First-principles data

crystal, symmetry, functional, average distance from the Ba site to its 6 nearest neighbors [Å]
Ba5B3O9F, Cm, r2SCAN, 2.706
Ba2P2O7, C2/m, r2SCAN, 2.680